When Sn2Cu3In2Pd [Pm] is calculated with PBE, the formation energy is -0.03 eV atom⁻¹.

We ran LDA on GaSbSeTe2 [R3m] and found that its DOS within ~0.2 eV of E_F is 0.184 states/eV per atom.

When cubic MoO3 (on the lattice of ReO3) is calculated with PBEsol (remark: doubtful: two programs disagree under PBEsol), the bulk modulus is 243 GPa.

We ran PBEsol+SOC on a 2D sheet of WSSe (+1.6% biaxial strain in its plane) and found that its hole effective mass (harmonic mean over directions) is 0.349 m₀, its elastic strain energy is 7.416 meV per atom and its mean in-plane 2D stress (positive = tensile) is 2.497 N/m.

We ran rVV10 on WZrS2Te2 [P-6m2] and found that its lattice parameter a is 3.597 Å, its unit cell dimension c is 13.12 Å, its density ρ is 6.712 g/cm3, its ⟨d_NN⟩ is 2.691 Å, its shortest center-to-vertex distance in the S coordination polyhedron is 2.611 Å and its maximum distance from S to its first-shell neighbors is 2.611 Å.

When CsCl-type ZnTi is calculated with CHGNet 0.3.0 (machine-learned potential), the volume per atom is 15.6 Å³ per atom.

We ran vdW-DF-cx on a sheet of ZrMo2S6 and found that its calculated E_g is 0.00 eV.

When InGaP2 [Pmn21] (-2.25% biaxial strain in the (001) plane, other dimensions held) is calculated with PBE, the ⟨d_NN⟩ is 2.393 Å, the shortest center-to-vertex distance in the In coordination polyhedron is 2.515 Å and the maximum distance from In to its first-shell neighbors is 2.541 Å.

When Al3Au [Pm-3m] is calculated with PET-OMat-S (machine-learned potential) (remark: without LO-TO splitting), the highest phonon wavenumber at q = 0 (without LO–TO splitting) is 277 1/cm.

We ran r2SCAN on CuAl [P-6m2] (+2.4% biaxial strain in the (0001) plane) and found that its DOS within ~0.2 eV of E_F is 0.242 states/eV per atom, its elastic strain energy is 9.835 meV per atom and its avg. in-plane stress (+ = tension) is 4.664 GPa.

We ran PBEsol on BeSeO4 [I-4] and found that its volume per atom is 13.1 Å³ per atom.

We ran r2SCAN on V6SiAs [Pm-3] (-1.5% uniaxial strain along [001], other dimensions held) and found that its ⟨d_NN⟩ is 2.369 Å, its shortest center-to-vertex distance in the Si coordination polyhedron is 2.588 Å and its maximum distance from Si to its first-shell neighbors is 2.613 Å.